Calculated properties

CsLuHf$_{2}$O$_{6}$ [Amm2] (at 1.5 gigapascals) was studied in r²SCAN, where its harmonic mean of the directional hole effective masses equals 1.705 mₑ. Within RPBE, SiSn [F$\bar{4}$3m] (remark: doubtful: the gap is so narrow that the bands may be inverted) is found to have an electron effective mass m* of 0.02 mₑ. Within PBE+SOC, ZrMoN$_{2}$ [P$\bar{3}$m1] (+2% [1$\bar{1}$00] uniaxial strain) is found to have an electronic DOS in a window of about ±0.2 eV centered on the Fermi energy of 0.353 states/eV per atom and a ⟨v$_{F}$⟩ of 3.219 10⁵ m/s. GeSiCSn [Pmm2] was studied in revPBE, where its electronic DOS in a window of about ±0.2 eV centered on the Fermi energy equals 0.275 states/eV per atom and its ⟨v$_{F}$⟩ equals 8.458 10⁵ m/s. ScSi2NbO8 [I-4m2] was studied in r²SCAN, where its mass density equals 4.280 g/cc, its average distance from each atom to its closest neighbor equals 1.698 angstrom, its a equals 6.496 angstrom, its c equals 5.921 angstrom and its average distance from the Sc site to its 8 nearest neighbors equals 2.198 angstrom. Within LDA, ScYAlN$_{3}$ [P3m1] is found to have an atomic volume of 11.0 Å³/atom. Within MACE-MPA-0 (machine-learned potential), Cs$_{4}$TiSnI$_{12}$ [R$\bar{3}$m] is found to have a Voigt–Reuss–Hill shear modulus of 3.24 GPa, a modulus of elasticity (Hill average) of 8.49 GPa, a C$_{11}$ of 12.61 GPa, a C$_{12}$ of 5.15 GPa, a C$_{13}$ of 4.33 GPa and a C$_{33}$ of 13.94 GPa. Within GGA-PBEsol, La$_{2}$Pt$_{3}$Pd$_{3}$ [P$\bar{4}$m2] ((100) in-plane biaxial strain of +1%) is found to have an elastic strain energy of 2.028 meV/atom and a mean in-plane normal stress in the tension-positive convention of 1.690 GPa.